First-principles data

formula; symmetry; system; theory; remark; result
ordered Cd0.5Zn0.5Se; No. 115; point defect V_{Cd}; r²SCAN+rVV10 with HSE06 band edges; further charges may be stable; "N_unpaired (q = +2) 0.00; N_unpaired (q = -1) 1; N_unpaired (q = -2) 0.00"
WMoTe2Se2; P-6m2; Re on W's site; r²SCAN+rVV10 with HSE06 band edges; -; "N_unpaired (q = +1) 0.00; N_unpaired (q = 0) 1"
ZnBe3Te4; P-43m; interstitial Be; r²SCAN with HSE06 band edges; further charges may be stable; "N_unpaired (q = +2) 0.00; N_unpaired (q = +1) 1; N_unpaired (q = 0) 0.00"
ZnAlSbTe; R3m; Eu on Zn's site; r²SCAN+rVV10 with HSE06 band edges; -; N_unpaired (q = 0) 7
h-BN; P63/mmc; B on N's site; r²SCAN+rVV10 with HSE06 band edges; -; "N_unpaired (q = +2) 0.00; N_unpaired (q = +1) 1; N_unpaired (q = 0) 0.00; N_unpaired (q = -1) 1; N_unpaired (q = -2) 0.00"
K2AgAs3Se6; No. 14; point defect Ba_{K}, site 4e at 0.28 0.63 0.61; r²SCAN+rVV10 with HSE06 band edges; further charges may be stable; "N_unpaired (q = +1) 0.00; N_unpaired (q = 0) 1"
cesium hexafluoroantimonate; No. 148; point defect O_{F}; r²SCAN with HSE06 band edges; -; "N_unpaired (q = +1) 2; N_unpaired (q = 0) 1; N_unpaired (q = -1) 0.00"
antifluorite sodium sulfide; No. 225; point defect H_{i}; r²SCAN with HSE06 band edges; -; "N_unpaired (q = +1) 0.00; N_unpaired (q = 0) 1; N_unpaired (q = -1) 0.00"
Cu2InBSe4; No. 82; point defect Se_{In}; r²SCAN with HSE06 band edges; -; "N_unpaired (q = +1) 0.00; N_unpaired (q = 0) 1; N_unpaired (q = -1) 0.00; N_unpaired (q = -2) 1"
ordered AlAs0.5P0.5; No. 115; point defect As_{Al}; r²SCAN with HSE06 band edges; -; "N_unpaired (q = +2) 0.00; N_unpaired (q = +1) 1; N_unpaired (q = 0) 0.00"
Sr4SbAsO; I4mm; N on O's site; r²SCAN+rVV10 with HSE06 band edges; further charges may be stable; "N_unpaired (q = 0) 1; N_unpaired (q = -1) 0.00"
CdBeTe2; No. 122; point defect Cd_{i}; r²SCAN+rVV10 with HSE06 band edges; -; "N_unpaired (q = +2) 0.00; N_unpaired (q = +1) 1; N_unpaired (q = 0) 0.00; N_unpaired (q = -2) 0.00"
La6MoO12; No. 148; point defect F_{O}, site 18f at 0.04 0.18 0.89; r²SCAN with HSE06 band edges; further charges may be stable; "N_unpaired (q = +1) 0.00; N_unpaired (q = 0) 1"
K3(SeO4)F; No. 140; point defect V_{O}; r²SCAN with HSE06 band edges; further charges may be stable; "N_unpaired (q = +1) 1; N_unpaired (q = 0) 0.00"
SrGa2Ge2O8; No. 14; point defect Ga_{Ge}, site 4e at 0.06 0.08 0.74; r²SCAN with HSE06 band edges; -; "N_unpaired (q = +1) 0.00; N_unpaired (q = 0) 1; N_unpaired (q = -1) 0.00"
CdZn2S3; Cc; S on Cd's site; r²SCAN with HSE06 band edges; -; "N_unpaired (q = +2) 0.00; N_unpaired (q = +1) 1; N_unpaired (q = 0) 0.00; N_unpaired (q = -1) 1; N_unpaired (q = -2) 0.00"
ScIn(BO3)2; No. 148; point defect V_{O}; r²SCAN with HSE06 band edges; -; "N_unpaired (q = +2) 0.00; N_unpaired (q = 0) 0.00; N_unpaired (q = -1) 1; N_unpaired (q = -2) 0.00"
CaAs2O6; No. 162; point defect Mo_{As}; r²SCAN with HSE06 band edges; -; "N_unpaired (q = +1) 0.00; N_unpaired (q = 0) 1; N_unpaired (q = -1) 2"
Ca5Ga2As6; No. 55; point defect Te_{As}, site 4h at 0.16 0.1 0.5; r²SCAN with HSE06 band edges; -; "N_unpaired (q = +1) 0.00; N_unpaired (q = 0) 1; N_unpaired (q = -1) 0.00"
Ca2Al2Hf2O9; Pbcn; Sc on Hf's site; r²SCAN with HSE06 band edges; -; "N_unpaired (q = +2) 1; N_unpaired (q = +1) 0.00; N_unpaired (q = 0) 1; N_unpaired (q = -1) 0.00"
high-pressure clinoenstatite (MgSiO3); C2/c; interstitial Si; r²SCAN with HSE06 band edges; -; "N_unpaired (q = +4) 0.00; N_unpaired (q = +3) 1; N_unpaired (q = +2) 0.00; N_unpaired (q = 0) 0.00; N_unpaired (q = -1) 1; N_unpaired (q = -2) 0.00"
fergusonite lutetium niobate; No. 15; point defect Ce_{Lu}; r²SCAN with HSE06 band edges; further charges may be stable; "N_unpaired (q = +1) 0.00; N_unpaired (q = 0) 1"
Bi3TaO7; No. 2; point defect Ta_{Bi}, site 2i at 0.49 0.01 0.76; r²SCAN with HSE06 band edges; -; "N_unpaired (q = +2) 0.00; N_unpaired (q = +1) 1"
forsterite (magnesium orthosilicate); -; point defect V_{O}, site 8d at 0.16 0.53 0.28; r²SCAN with HSE06 band edges; further charges may be stable; "N_unpaired (q = +2) 0.00; N_unpaired (q = +1) 1; N_unpaired (q = 0) 0.00"
Na3AgO2; No. 72; point defect O_{i}; r²SCAN with HSE06 band edges; further charges may be stable; "N_unpaired (q = 0) 0.00; N_unpaired (q = -1) 1"
Cu2Al2Se3S; No. 5; point defect V_{Al}; r²SCAN with HSE06 band edges; -; "N_unpaired (q = -2) 1; N_unpaired (q = -3) 0.00"
ordered In0.5Ga0.5N; No. 122; point defect C_{N}; r²SCAN with HSE06 band edges; -; "N_unpaired (q = +3) 2; N_unpaired (q = 0) 1; N_unpaired (q = -1) 0.00"
SrSc2(SeO3)4; No. 2; point defect Cl_{O}, site 2i at 0.15 0.65 0.9; r²SCAN with HSE06 band edges; -; "N_unpaired (q = +1) 0.00; N_unpaired (q = 0) 1; N_unpaired (q = -1) 0.00"
scheelite-type strontium molybdate; -; point defect O_{i}; r²SCAN with HSE06 band edges; further charges may be stable; "N_unpaired (q = +1) 1; N_unpaired (q = 0) 0.00; N_unpaired (q = -1) 1; N_unpaired (q = -2) 0.00"
ordered Hf0.5Zr0.5O2; No. 65; point defect V_{Hf}; r²SCAN with HSE06 band edges; -; "N_unpaired (q = +1) 1; N_unpaired (q = 0) 2; N_unpaired (q = -1) 1; N_unpaired (q = -2) 0.00; N_unpaired (q = -4) 0.00"
ZrGe2O6; No. 15; point defect Ge_{Zr}; r²SCAN with HSE06 band edges; -; "N_unpaired (q = +1) 1; N_unpaired (q = 0) 0.00; N_unpaired (q = -2) 0.00"
Ag2BeGeSe4; No. 82; point defect V_{Ge}; r²SCAN with HSE06 band edges; further charges may be stable; "N_unpaired (q = +2) 0.00; N_unpaired (q = +1) 1; N_unpaired (q = 0) 0.00; N_unpaired (q = -1) 1; N_unpaired (q = -2) 2; N_unpaired (q = -3) 1"